* F_O in a-InGaZnO4 (cooling rate 270 K/ps), O site, original bond lengths 1.84 Å (Ga), 2.05 Å (Zn), 2.14 Å (In), 2.18 Å (Zn): DD-PBE0 (remark: a learned potential made the glass; not checked against measurements; one site in one model) O-vacancy filling reaction energy vs. ½F2 (q_empty = 0, q_filled = +1, EF at CBM, favorable below zero) -4.02 eV, O-vacancy filling reaction energy vs. ½F2 (q_empty = +2, q_filled = +1, EF at CBM, favorable below zero) -5.99 eV